GGA-PBE gives the (10$\bar{1}$0) NiAs-type titanium monosulfide surface (11.3 Å film) a density of electronic states g(E) within roughly 0.2 eV on either side of the Fermi level of 0.877 states/eV per atom.
optB88-vdW gives hexagonal tantalum diselenide (TaSe$_2$) (space group P6$_3$/mmc) a density of electronic states g(E) within roughly 0.2 eV on either side of the Fermi level of 0.832 states/eV per atom.